Calculated properties

Crystal & System & Theory & Remark & ε_vert(+1→0) − E_VBM(GaAs) [eV] & Franck-Condon shift in the final state of the +1 → 0 charge transition [eV] & ε_vert(0→+1) − E_VBM(GaAs) [eV] & Franck-Condon shift in the final state of the 0 → +1 charge transition [eV] & ΔQ (+1/0) [amu^½ Å] \\
\hline
vacant arsenic site near the boundary between the HfO2 overlayer and gallium-terminated GaAs(001) & interface 1 (HfO2 on the upper cation-terminated (001) face of GaAs), 4.7 Å into GaAs, bonded to 4 Ga & HSE06 & one site in one model; a metastable level; this method missed its lab check; includes rebonding & 1.18 & 0.48 & 0.25 & 0.45 & 5.9 \\